Calculated properties

| Formula | Case | Theory | Remark | ¹⁷O quadrupolar coupling constant C_Q [MHz] | Asymmetry parameter of the nuclear quadrupole interaction |
|---|---|---|---|---|---|
| amorphous 5:1:6 indium-gallium-zinc oxide | O atom (bonded to 1 In and 3 Zn at 1.96 to 2.22 Å), defect-free, quenched sample 7 | r2SCAN | such values missed their lab check; a learned potential made the glass | 2.10 | 0.46 |